Simulation summary

Compound	Symmetry	Case	Functional	Remark	Result
La6Ir2TeSe3	C2/m	(100) surface, ending in Se over Ir	r²SCAN+rVV10	-	work function Φ 3.11 eV
wurtz-kesterite Li2ZnSnSe4	-	Vac_Sn, growth conditions giving the lowest defect formation energy	r²SCAN with HSE06 band edges	-	formation energy E_f of the defect with charge -4 for a Fermi level at the top of the valence band 11.03 eV
In4 Ir4 Sr3	I-43m	(100) slab, terminated by 2 In over 2 Ir	DFT (r2SCAN)	-	surface relaxation Δz of the outer In atoms (relative to the slab center, outward positive) 0.07 Å
N1 Ti3 Zn1	Pm-3m	dilute Al solute	DFT (r2SCAN)	it replaces Zn; with a chemical potential of -0.54 eV for the replaced atom	dissolution energy from the elemental solute -0.89 eV
HfSiO4	I41/amd	interstitial O	hybrid DFT (HSE06)	further charges may be stable	E(+1/0) - E_VBM 1.02 eV; E_CBM - E(+1/0) 6.21 eV; E(0/-2) - E_VBM 3.22 eV; E_CBM - E(0/-2) 4.02 eV
α-spodumene (LiAlSi2O6)	-	(110) slab, terminated by O over AlO, from the bulk band edges	DFT (r2SCAN)	-	E_vac − E_CBM 1.85 eV
Al1 Cu1 S1 Se1	I2_12_12_1	Vac_Cu (q = 0), Cu-rich limit	DFT (r2SCAN)	-	formation energy before geometry optimization 0.62 eV
antiperovskite Ni3CdN	-	(111) slab, terminated by N over Ni3Cd	DFT (r2SCAN)	-	work function Φ 5.00 eV